Calculated properties

| Compound | System | Functional | Remark | Result |
|---|---|---|---|---|
| H-covered Si(111) | reaction GeCl4(g) + H* → GeCl3* + HCl(g) (exchange with a surface group; the two bonds swap partners) at a surface Si atom, 1.15 nm² cell | r2SCAN+rVV10 | - | ΔZPE‡ (transition state minus adsorbed state) -0.10 eV; zero-point correction to ETS, with the separated reactants as the zero of energy -0.09 eV; zero-point vibrational energy (ZPVE) correction to the adsorption energy of the reactant before it reacts 0.01 eV; ΔE_ZPE of the overall reaction, from separated reactants to separated products -0.05 eV |
| CHC adsorbed on the Si-terminated NbSi₂(101̄2) surface precovered with 11.7 Si atoms/nm² | 1.53 nm² surface supercell | optB88-vdW//rev-vdW-DF2 | the same calculation in rev-vdW-DF2 missed its lab check on clean surfaces; the surface itself rearranges; the layer has a lower arrangement that the search missed | formation energy ΔEf with respect to gaseous CH₄ and H₂ 2.91 eV; change in adsorption energy relative to the clean surface (positive = weaker binding) 0.82 eV |
| ferroelectric o-phase (Pca21) Hf₀.₅Zr₀.₅O₂ (001) layer between two grounded Ti-terminated TiN (111) contacts | 8 cation planes thick, ordered alloy, rock-salt TiN strained to fit the film, abrupt single-domain model, polarization counted from cubic fluorite, polarized from bottom to top, with one added H atom between cation planes 6 and 7 from the bottom, one per 79 Å², neutral cell, planes counted from the interface that the polarization points away from | r2SCAN+rVV10 | not checked against measurements; the film became distorted at an interface | mean cation Bader charge q_Bader in cation plane 1 2.19 e; mean cation Bader charge q_Bader in cation plane 2 2.67 e; mean cation Bader charge q_Bader in cation plane 3 2.67 e; mean cation Bader charge q_Bader in cation plane 4 2.67 e; mean cation Bader charge q_Bader in cation plane 5 2.67 e; mean cation Bader charge q_Bader in cation plane 6 2.66 e |
| amorphous In₂O₃ | In atom (with a share of the trapped electrons; neighbours O at 2.14, 2.20, 2.20, 2.28 and 2.30 Å; nearest metal In at 3.14 Å; 2.22 Å from the defect) at an O vacancy (charge 0; the missing O was bonded to 4 In; nearest metals In at 2.0 Å, In at 2.2 Å, In at 2.5 Å, In at 2.5 Å and In at 3.4 Å) | DFT (r2SCAN) | a learned potential made the glass; it may ionize in a larger cell | Δns in the atomic sphere relative to the same atom without the defect 0.07 |
| an O vacancy near the interface of SiO2 on Si(110) | 4.3 Å into the amorphous SiO2 from interface 1, at a site bonded to 2 Si | DFT (r2SCAN) | one site in one model; shallow levels aren't counted | q for all EF within the Si band gap 0.00 e |
| amorphous InGaZnO₄ | O atom (bonded to 1 In and 3 Zn; 3.23 Å from the defect) at an O vacancy with one H 2.3 Å away (charge -1; as H on metal; the missing O was bonded to 1 In and 2 Ga; the metals nearest to the vacant site are Ga at 1.5 Å, Zn at 1.6 Å, Zn at 2.3 Å, Ga at 2.5 Å and Ga at 3.0 Å) | DFT (r2SCAN) | not checked against measurements; a learned potential made the glass; metals trap two of the electrons, and in HSE06 such forms are almost never as stable as charge +1; without the cell's charged background, about 0.2 eV higher per unit of positive charge; with the core hole its sign may differ | initial-state O 1s core-level shift (CLS) from the mean O binding energy in the defect-free film -0.36 eV; change in the atom's initial-state O 1s binding energy on introducing the defect -0.14 eV |
| Si-H bond oxidation by HO₂⁻ in water (Si cluster model Si(SiH₃)₃-H) | multistep oxidation, 1 extra explicit water, 1 M etchant | ωB97M-V/C-PCM//B3LYP-D4 | this method missed its lab check; the change with temperature is unreliable; probably too high, as this functional overestimates saddles with a long O-O bond; with so few waters the barrier may be far off | log₁₀(k_TST/s⁻¹) per bond (80 °C, [etchant] = 1 M) 1.3 |
| Ni (100) surface, no adsorbates | etch step CH3Cl(g) → CH3 (on 2 Ni) + Cl (on 4 Ni) (CH3Cl breaking its C-Cl bond), surface unit cell of 0.96 nm² | transition-state theory on rev-vdW-DF2//r2SCAN+rVV10 | not checked against measurements | log10 of the rate per vacant site in s⁻¹ for barrier crossing from the gas phase, 1 Torr and 600 °C 4.5; base-10 logarithm of the forward rate constant in s⁻¹ at 25 °C, with the adsorbed state as the initial state 8.1; base-10 logarithm of the forward rate constant in s⁻¹ at 250 °C, with the adsorbed state as the initial state 10.5; base-10 logarithm of the forward rate constant in s⁻¹ at 600 °C, with the adsorbed state as the initial state 11.8 |
| monoclinic Ga₂O₃ | substitutional vanadium impurity at the Ga site, q = +2 defect at the Ga(oct) position | hybrid DFT (HSE06) | - | vanadium–oxygen distance for the 2 closest oxygen neighbors 1.73 Å; V–O bond-stretching stiffness for each of the 2 O atoms closest to V 19.6 eV/Å²; distance between V and its 3rd closest O neighbor 1.87 Å; k_stretch(V–O) for the 3rd nearest O 6.3 eV/Å²; d(V–O) for the 4th nearest O atom 1.91 Å; V–O stretching force constant for the 4th nearest O atom 4.6 eV/Å² |
| thermal ALD of Mo on Mo(111) from MoO2(acac)2, then O2 | doses: 10 Pa for 2 s then 100 Pa for 10 s, with 5 s purges, acac: acetylacetonate | a mean-field microkinetic model on r2SCAN+rVV10//rev-vdW-DF2 (worse than guessing on published processes) | this model missed its lab check; the precursor already loosens a ligand as it lands; the model has no sink for the precursor's carbon, so any that stays limits growth; saturation is unsure, as dense layers rebuild the surface; no growth of Mo, with solid MoO2 favoured; that may be false, as this functional puts deposition too far uphill | net areal density of Mo atoms added per cycle at 100 °C 0.00 atoms/nm² |
| an extra N atom in amorphous Ta50N32O18 | in one cell, at the most stable site, with nearby atoms Ta 1.98, Ta 2.01, Ta 2.10, Ta 2.16 Å away, without zero-point energy | PBEsol on rescaled r2SCAN geometries | not checked against measurements; a site's energy may be too low, if the glass itself settled; a most stable site has a host atom moved to another place, and a lower one may have been missed; a learned potential made the glass | dissolution energy per atom from gaseous N₂ at the most stable site -2.37 eV |
| bare Co(0001) | ordered monolayer of the thiol C11H25NS (R-SH → RS* + ½ H2, R = 11-aminoundecyl), 5.44 molecules per nm², 2 per cell | BEEF-vdW on rev-vdW-DF2 geometries | not checked against measurements; uncertain by about 0.2 μB | adsorption-induced change in the spin magnetic moment of the ferromagnetic slab -0.3 μB per molecule |